Calculated properties

Q: What does PBEsol give for Sr2RuTiO6 [I4/m]?
A: The DOS within ~0.2 eV of EF is 0.284 states/eV per atom, the degree of spin polarisation around EF is -51.44 % and the highest spin moment of any atom is 1.328 μ_B.

Task: estimate the r2SCAN result for AgTl [P4/mmm] (remark: doubtful: it relaxed to a cell whose proportions differ from the given one's by over 8%).
Answer: DOS within ~0.2 eV of EF 0.335 states/eV per atom, average vF 12.06 10⁵ m/s, shear modulus (VRH average) 1.71 GPa, aggregate Young's modulus Y (VRH) 5.07 GPa, elastic stiffness constant C11 50.66 GPa and elastic stiffness constant C12 46.70 GPa

Q: What does PBE give for FeCoAl2 [Pmc21]?
A: The DOS within ~0.2 eV of EF is 0.840 states/eV per atom, the degree of spin polarisation around EF is -52.31 % and the highest spin moment of any atom is 1.972 μ_B.

Q: What does AM05 give for hexagonal TiB2 (applied [0001]–[1-100] shear of +2.25%)?
A: The DOS within ~0.2 eV of EF is 0.129 states/eV per atom.

Q: What does PBE give for Rb3In [Fm-3m] (external pressure of 6 GPa)?
A: The DOS within ~0.2 eV of EF is 1.394 states/eV per atom and the average vF is 2.712 10⁵ m/s.

Task: estimate the PBE+D3(BJ) result for Hg2AsBr [P3m1].
Answer: DOS within ~0.2 eV of EF 0.297 states/eV per atom and average vF 6.510 10⁵ m/s

Q: What does LDA give for Rh2Sb [Fm-3m]?
A: The DOS within ~0.2 eV of EF is 0.402 states/eV per atom and the average vF is 7.219 10⁵ m/s.

Task: estimate the PBE result for Zr3O [P6322] ((10-10) in-plane biaxial strain of +1.5%, no out-of-plane cell relaxation) (remark: doubtful: the average over energy may be far from the value at the Fermi level itself, and can even change the other way).
Answer: DOS within ~0.2 eV of EF 0.738 states/eV per atom

Task: estimate the PBEsol result for Mn3Fe2Ni5 [P4/mmm].
Answer: DOS within ~0.2 eV of EF 0.969 states/eV per atom, degree of spin polarisation around EF -63.39 % and highest spin moment of any atom 3.512 μ_B

Task: estimate the optB88-vdW result for W2S3Se [P3m1] (remark: doubtful).
Answer: DOS within ~0.2 eV of EF 0.346 states/eV per atom

Q: What does PBE give for RuCo [Pm-3m]?
A: The DOS within ~0.2 eV of EF is 1.716 states/eV per atom, the average vF is 3.173 10⁵ m/s, the degree of spin polarisation around EF is -49.15 % and the highest spin moment of any atom is 1.421 μ_B.

Q: What does PBE give for Si5C3Ge2 [I-4m2] ((001) in-plane biaxial strain of +1.6%)?
A: The DOS within ~0.2 eV of EF is 0.195 states/eV per atom.

Q: What does WC give for hcp Pd?
A: The DOS within ~0.2 eV of EF is 2.293 states/eV per atom and the average vF is 2.555 10⁵ m/s.

Task: estimate the LDA result for SnReSe4 [P2/m].
Answer: DOS within ~0.2 eV of EF 0.835 states/eV per atom and highest spin moment of any atom 0.026 μ_B

Q: What does WC give for a two-dimensional (2D) nanosheet of TaMoS4 (+1.6% in-plane biaxial strain)?
A: The DOS within ~0.2 eV of EF is 0.403 states/eV per atom.

Q: What does PBE give for Ge5Si3C2 [R3m] ((0001) in-plane biaxial strain of +1.5%)?
A: The DOS within ~0.2 eV of EF is 0.100 states/eV per atom.